Computed values

At the HSE06 level, Ag4Zn4Sn3O12 (space group P3m1) shows a computed bandgap energy of 1.78 eV.